Simulation summary

Task: estimate the PBE result for ordered Ga0.75Al0.25As (space group Amm2, no. 38) (-1.5% uniaxial strain along [001]).
Answer: lattice constant a 4.096 Å, lattice constant b 8.186 Å, lattice constant c 11.33 Å, density 4.684 g/cm³, mean distance to the nearest neighbour 2.485 Å and shortest distance from Ga to its first shell of neighbours 2.491 Å